First-principles data

crystal	space group	method	result
CdPb3S3Se	#160	SevenNet-l3i5 (machine-learned potential)	polycrystalline shear modulus in the Voigt-Reuss-Hill approximation 19.11 GPa; polycrystalline Young's modulus (Hill) 51.40 GPa; c11 74.34 GPa; c12 46.97 GPa; c13 43.06 GPa; c33 81.17 GPa
MnPd2PtNi4	#123	vdW-DF-cx	density of states N(E) averaged over approximately E_F ± 0.2 eV 1.509 states/eV per atom; spin polarization near the Fermi level -36.43 %; maximum local spin moment 3.450 Bohr magnetons